SSeTe2Zr2 (P3m1), +1.6% [11-20] uniaxial strain, lateral dimensions fixed
functional: rVV10
DOS within ~0.2 eV of EF: 0.488 states/eV per atom
E_strained − E_unstrained: 1.675 meV atom⁻¹
uniaxial stress (tension positive): 1.296 GPa

BaCaBi2O4I2 (Amm2)
functional: HSEsol
theoretical band gap Eg: 3.7 eV

rubidium thallium indium chloride RbTlIn2Cl4 (P2/m)
functional: OFR2
atomic volume: 32 A^3/atom

B2NRh2Sr (I4/mmm), under an applied pressure of 10 GPa
functional: HSEsol
atomic volume: 12 A^3/atom